- hexagonal La2O3 (P-3m1), F on O's site next to Sr on La's site, charge 0, on the O site with 6 La at 2.73 Å, atom: O with 3 La at 2.33 to 2.42 Å and 1 Sr at 2.40 Å, 2.4 Å from the defect: HSE06 ΔSCF on r²SCAN geometries (remark: such values missed their lab check) O 1s binding energy shift with respect to the corresponding site in the pristine bulk -0.15 eV, O 1s BE shift referenced to the mean over O sites in the pristine host -0.01 eV
- a-SiO$_2$/a-InGaZnO$_4$ stack, O atom (bonded to 1 O at 1.44 Å and 2 Ga at 1.93 to 2.11 Å; 4.2 Å from the defect's centre; 5.7 Å into the amorphous InGaZnO4 from the other interface) at interstitial O (charge 0; 6.2 Å into the amorphous InGaZnO4 from the interface) in a stack: r²SCAN ΔSCF on HSE06 geometries (remark: atoms' shifts narrowly missed their lab check; one small model of the interface; includes a wider rearrangement of the stack; atoms move off their sites) E$_B$ − ⟨E$_B$⟩ for O 1s (average taken inside the amorphous InGaZnO$_4$ without the defect) 1.96 eV
- amorphous Ga2O3, O atom (neighbours Ga at 1.76 Å (which has 4 O), Ga at 1.78 Å (4 O)), defect-free, quenched sample 5: HSE06 ΔSCF on r²SCAN geometries (remark: not checked against measurements; a learned potential made the glass) O 1s core-level binding energy shift relative to the O average in the defect-free film -1.07 eV
- hydroxylated m-HfO$_2$($\bar{1}$11) with 2.3 terminal OH, 2.3 bridging OH and 2.3 H$_2$O per nm², O atom (in C5HF6O2; bonded to C; accepting 2 H bonds from O) of reacted hexafluoroacetylacetone (enol) (split into C5HF6O2 (on Hf) and H (on O)), adsorbate coverage of 0.76 per nm²: PBEsol ΔSCF on r²SCAN+rVV10 geometries (remark: not checked against measurements; other products may be lower) O 1s binding energy shift with respect to O bonded to C in Hhfac vapor -2.09 eV
- In-Ga-Zn oxide (amorphous, 1:1:2 metal atomic ratio), O atom (neighbours Zn at 1.88 Å (which has 3 O), Zn at 1.98 Å (4 O), Zn at 2.07 Å (4 O), In at 2.17 Å (6 O); 3.48 Å from the defect) at an O vacancy with one H 4.3 Å away (charge -1; as H on metal; the missing O was bonded to 2 In and 2 Zn; the metals nearest to the vacant site are In at 1.7 Å, Zn at 1.9 Å, Zn at 2.0 Å, Zn at 2.6 Å and Zn at 3.3 Å): HSE06 ΔSCF on r²SCAN geometries (remark: not checked against measurements; a learned potential made the glass; it may ionize in a larger cell; metals trap two of the electrons, and in HSE06 such forms are almost never as stable as charge +1; includes a lasting rearrangement of the glass; without the cell's charged background, about 0.2 eV higher per unit of positive charge) O 1s core-level binding energy shift relative to the O average in the defect-free film 0.16 eV
- amorphous oxide of Ga and Zn in the atomic ratio 2:1, O atom (of those within 4 Å) whose 1s level changes most at an O vacancy holding two H (charge 0): r²SCAN ΔSCF (remark: not checked against measurements; a learned potential made the glass) average O 1s binding energy shift of 8 sites with respect to the O average in the defect-free film 0.08 eV, O 1s BE shift vs. the defect-free film's O mean (lowest of 8 sites) -0.41 eV, highest of 8 site-resolved oxygen 1s binding-energy shifts, with the oxygen mean in the defect-free film taken as zero 0.48 eV, 1σ of the O 1s CLS (N = 8 sites) 0.32 eV